crystal; symmetry; system; measured; method; remark; result
TiIrPt2; P4/mmm; neutral Ti antisite on the Pt site, 32-atom cell; -; r²SCAN-L; -; mean density of states in a window of roughly ±0.4 eV centred on E_F 0.544 states/eV per atom
TiCu7Au2; C2/m; -; -; SG4; doubtful: it includes the strain energy of another functional's geometry; E_mix (ref. TiAu9 and TiCu9, both C2/m) -22.50 meV per atom
Co; P6/mmm; (0001) surface, 8.8 Å film; Co (Fm-3m): mean surface energy 2.282 J/m² (high temperature, near melting point); MEAM (force field); -; specific surface energy 2.05 J/m^2
Ba5Sr4Mg; P4/mmm; -; -; DFT (r2SCAN); -; ΔH_f 0.00 eV atom⁻¹
HfSi2; C2/c; Ag substituting for Hf, 1 in 10; -; MACE-MPA-0 (machine-learned potential); -; energy of substitution 4.18 eV
Ir2Sn3; C2/c; (110) slab, 10.3 Å film; -; DFT (r2SCAN); -; WF 4.51 eV
ZrCoPt2; I4/mmm; (100) slab, 7.8 Å film; -; r²SCAN+rVV10; -; calculated band gap 0.00 eV
RuNiCu; P3m1; Ru-site Ag, 1 in 9; -; DFT (PBEsol); -; mean density of states in a window of roughly ±0.4 eV centred on E_F 1.176 states/eV per atom
ordered Ba0.8Ca0.2F2; I4/m; (100) slab, 9.5 Å film; -; DFT (r2SCAN); -; ionisation energy 5.27 eV
Sr2Sn2Bi; Cmmm; -; -; r²SCAN+SOC; -; mean density of states in a window of roughly ±0.2 eV centred on E_F 0.310 states/eV per atom
high-pressure clinoenstatite (MgSiO3); C2/c; Ge substituting for Si, 1 in 12; -; DFT (PBEsol); doubtful: the cell isn't fully relaxed; energy of substitution 3.42 eV
Na2YBiTe4; P2/m; Pb substituting for Bi, 1 in 4; -; optB88-vdW; -; "calculated largest spacing between adjacent energy levels near the Fermi level 1.459 eV; calculated gap between the highest occupied and lowest unoccupied levels 0.000 eV"
AlIn3Ge4O14; R-3m; -; -; TM; -; hole eff. mass (directional harmonic avg.) 2.124 m_0
TiRu2NiAl2; P4mm; Al-site Cd (next to 5 Al, 4 Ni, 4 Ru and 1 Ti), 1 in 8; -; hybrid DFT (HSE06); -; energy of substitution 2.38 eV
LiZn2GaO4; I-42m; -; -; DFT (r2SCAN); -; "unit-cell edge length a 4.507 Å; unit-cell edge length c 8.872 Å"
NbIr2; I4_1/amd; -; -; DFT (r2SCAN); -; average volume per atom 15.3 Å3/atom
Ag3Ni3TeO8; C2/m; neutral vacancy on the Ag sublattice (site 2 of 2), 30-atom cell; -; DFT (r2SCAN); -; "mean density of states in a window of roughly ±0.4 eV centred on E_F 0.167 states/eV per atom; M_tot per cell 9 Bohr magnetons; highest spin moment of any atom 1.603 Bohr magnetons"
La2Ni3AuAs4; P-4m2; neutral vacancy on the As sublattice (site 3 of 3), 40-atom cell, from the pure elements; -; MACE-MPA-0 (machine-learned potential); -; E_form 1.04 eV
Mg2Zn6S7Se; Pm; As substituting for S (site 1 of 7), 1 in 14; -; hybrid DFT (HSE06); doubtful: it includes the strain energy of another functional's geometry; energy of substitution 2.79 eV
ordered Ge3.5Si1.5C3; Cm; -; -; MACE-MPA-0 (machine-learned potential); -; ΔH_f 0.48 eV atom⁻¹
Au6Si; P4/mmm; Au-site Pt (site 2 of 3), 1 in 24; -; DFT (PBEsol); -; energy of substitution 0.30 eV
W3Al; Pm-3n; Al-site In, 1 in 8; -; BEEF-vdW; doubtful: it includes the strain energy of another functional's geometry; energy of substitution 2.11 eV
Ga2AlAs3; C222_1; Ga-site Zn (site 1 of 2), 1 in 8; -; DFT (PBEsol); doubtful: it relaxed to a cell whose proportions differ from the given one's by over 8%; energy of substitution 0.79 eV
Rh2CoAl4; P4/mmm; neutral vacancy on the Al sublattice, 28-atom cell, from the pure elements; -; MACE-MPA-0 (machine-learned potential); -; E_form 2.57 eV
MgRhSi2; Cmcm; (010) surface, 4.5 Å film; -; HSE12s; -; WF 4.40 eV
melilite-type Sr2MnGe2OS6; -; O-site Cl, 1 in 4; -; PBEsol+DMFT; not the ground state; "largest screened d-shell local moment in the paramagnetic phase 4.771 Bohr magnetons; largest unscreened (instantaneous) d-shell local moment 4.796 Bohr magnetons"
TiSi3O8; Pmmm; neutral vacancy on the Si sublattice (site 1 of 3), 36-atom cell; -; LDA+U; doubtful: the moment doesn't fit the electron count, so bands are partly filled on this k-mesh; "M_tot per cell 3.167 Bohr magnetons; highest spin moment of any atom 0.419 Bohr magnetons"
Ca5InGa2; Fmmm; neutral Ca antisite on the In site, 32-atom cell, from the pure elements; -; PET-OMat-S (machine-learned potential); -; E_form 1.92 eV
IrAlF6; R-3; (10-10) slab, 4.3 Å film; -; DFT (PBEsol); -; ionisation energy 7.23 eV
RhSn; P63/mmc; -; -; DFT (LDA); doubtful: it includes the strain energy of another functional's geometry; ΔH_f -0.47 eV atom⁻¹
Ti3SnN; Cmcm; -; -; HISS; -; mean density of states in a window of roughly ±0.4 eV centred on E_F 0.380 states/eV per atom
MnAl; Pm-3m; Pd substituting for Al, 1 in 16; -; r²SCAN-L; -; "mean density of states in a window of roughly ±0.4 eV centred on E_F 0.718 states/eV per atom; spin polarization near the Fermi level -29.87 %; M_tot per cell 47.84 Bohr magnetons; highest spin moment of any atom 3.213 Bohr magnetons"